Calculated properties

Compound & Symmetry & Theory & Result \\
\hline
Al$_{2}$SiTh & P$\bar{3}$m1 & DFT-r2SCAN & average volume per atom 22.0 Å^3/atom \\
BrCGd$_{2}$ & R$\bar{3}$m & a learned potential, on slabs that it relaxed and DFT didn't & area-weighted surface energy of the Wulff shape (MLIP-relaxed slabs, no DFT relaxation) 0.92 J/m2; Wulff area fraction of the main facet family from slabs relaxed with a machine-learning potential but not with DFT 34 %; equilibrium morphology flatness from MLFF-optimised slabs without DFT re-optimisation 1.82; elongation of the equilibrium crystal shape from slabs relaxed with a machine-learned potential rather than DFT 1; ECS sphericity from MLFF-relaxed slabs without DFT relaxation 0.88 \\